DFT results

compound, symmetry, system, functional, remark, result, expt.
Nb3Ta2N5, Cm, -, r2SCAN, -, ΔHf -1.37 eV/atom, -
Ti4Ir2Co, R-3m, "neutral Ti vacancy (7-fold site), 28-atom cell, from the pure elements", PET-OMat-S (machine-learned potential), -, E_form 2.37 eV, -
orthorhombic VB, Pnma, "(001) facet, slab thickness = 6.4 Å", HSE06, -, calculated E_gap 0.00 eV, "bulk VB (Cmcm): band gap 0 eV (metallic, no gap)"
Ta2Se9, P-1, "neutral Se vacancy (site 7 of 9), 44-atom cell, Ta-rich", vdW-DF2, doubtful: it includes the strain energy of another functional's geometry, E_form -0.28 eV, -
Sr4MgZnAs4, Cm, -, MACE-MPA-0+D3(BJ) (machine-learned potential), -, B0 46 GPa, -
HgCdSTe, R3m, "neutral Cd-on-Hg antisite, 28-atom cell, from the pure elements", MACE-MPA-0+D3(BJ) (machine-learned potential), -, E_form -0.81 eV, -
LaInAl, Pnma, -, HSE06, -, D(E) averaged from about 0.4 eV below to about 0.4 eV above EF 0.557 states/eV per atom, -
Ra2ZnTeO6, Fm-3m, "Cu substituting for Zn, 1 in 4", r2SCAN, -, total spin magnetic moment of the cell 1 μB; maximum site-projected spin moment 0.619 μB, -
monoclinic Sr2LaYO8, Cm, -, r2SCAN, -, D(E) averaged from about 0.4 eV below to about 0.4 eV above EF 0.860 states/eV per atom; G_Hill 24.39 GPa; Young's modulus (Voigt–Reuss–Hill average) 66.28 GPa; highest phonon frequency at q = 0 for the cell used in the calculation 1040 cm-1; SrLaO4–SrYO4 mixing energy (C2/m endmembers as reference) 5.995 meV/atom; ν_VRH 0.359, -
rhombohedral Zn3Al, R-3m, -, SevenNet-0 (machine-learned potential), -, wavenumber of the lowest-lying optical phonon at the Brillouin zone centre (negative if imaginary) 54.82 cm-1, -
MgTl2Cl4, C2/m, "(110) surface, 10.8 Å film", HISS, -, "calculated direct gap Eg,dir 5.056 eV", -
tetragonal LaNi4Zn2, I4/mmm, "(100) facet, slab thickness = 9.3 Å", HSE03, -, calculated E_gap 0.00 eV, -
tetragonal Zr4Al, I4/m, "(001) facet, slab thickness = 4.2 Å", TM, -, D(E) averaged from about 0.2 eV below to about 0.2 eV above EF 1.388 states/eV per atom, -
hexagonal Ta4AuC2As, P-6m2, "As-site Sb, 1 out of 4", r²SCAN+SOC, -, D(E) averaged from about 0.4 eV below to about 0.4 eV above EF 0.337 states/eV per atom, -
trigonal Mg3Nb6O11, P-3m1, "Mg-site Er (4-fold site), 1 out of 6", HSE06, -, calculated widest band gap in the vicinity of the Fermi level 0.827 eV; calculated HOMO-LUMO gap 0.000 eV, -
monoclinic CrPt4Cu3, C2/m, "Cu-site Pd (next to 4 Cr and 8 Pt), 1 out of 12", MACE-MPA-0 (machine-learned potential), -, substitution energy E_sub 0.25 eV, -
MoMnInC, P-3m1, -, PBEsol, -, D(E) averaged from about 0.4 eV below to about 0.4 eV above EF 0.526 states/eV per atom; electron spin polarization in an energy window around EF -26.99 %; maximum site-projected spin moment 2.055 μB, -
monoclinic Ag2HgGeSSe3, Cm, -, HSE06, -, ΔHf -0.30 eV/atom, -
orthorhombic SrCa2Te3, Immm, "(010) facet, slab thickness = 16.1 Å", HSE03, -, electron affinity χ 2.59 eV, -
rhombohedral MnFe2Ni, R-3m, "(11-20) facet, slab thickness = 3.6 Å", r2SCAN, doubtful, work function 3.83 eV, -
monoclinic MgFeF4, C2/c, "(001) facet, slab thickness = 5.3 Å", PBEsol, -, maximum site-projected spin moment 3.565 μB, -
orthorhombic SrZnGa2Sn, Imm2, "(100) facet, slab thickness = 6.7 Å", HSE06, doubtful, D(E) averaged from about 0.2 eV below to about 0.2 eV above EF 0.420 states/eV per atom, -
Sn5BiSe6, C2/m, "(010) surface, 18.6 Å film", HLE17, -, work function 4.43 eV, -
monoclinic Cu2B2S3Se, C2, "S-site As (site 2 of 2), 1 out of 12", HSE06, -, substitution energy E_sub 1.73 eV, -